Computed values

Task: estimate the HSE06 result for tetragonal Cs2TcCl5F (I4mm).
Answer: computed minimum direct energy gap 3.43 eV

Task: estimate the r²SCAN result for tetragonal Sc2RuSn intermetallic (P4/mmm).
Answer: magnitude of CQ(Ru) 125 MHz, highest pure quadrupole resonance frequency of ruthenium 37.5 MHz, electric field gradient Vzz at Sn -13.0 ×10²¹ V/m² and EFG asymmetry parameter η at the Sn site 0.00